Formula & System & Method & Q_Bader(Sn), mean [e] & Q_Bader(Hf), mean [e] & Q_Bader(O), mean [e] \\
\hline
Sn-doped Pbcn HfO2 (6.25 cat.% Sn) & on a (001) polar-phase template at 0% epitaxial strain, in its own energetically favored orientation, one Hf30Sn2O64 quasirandom configuration & r2SCAN+rVV10 & 2.61 & 2.75 & -1.37 \\